{"formula": "AlV₆SiC₄", "sg": "P6̄m2", "xc": "GGA-PBE", "computed energy gap [eV]": 0.0}
{"formula": "InSc₄YN₆", "sg": "P4mm", "xc": "HSE03", "computed energy gap [eV]": 0.9}